r2SCAN+rVV10 run on bare Cu(111) surface, surface Cu atom (bonded to H and 9 Cu; 0.1 Å below the adsorbate-free surface's top heavy atom; one of 2 alike) beside the adsorbed product of the step SiH3(NiPr2) → SiH3* + NiPr2*, surface coverage 1.14 nm⁻² (remark: the product may have lower forms) finished: bond length Cu-H = 1.90 Å, shortest bond length Cu-Cu = 2.42 Å, longest bond length Cu-Cu = 2.60 Å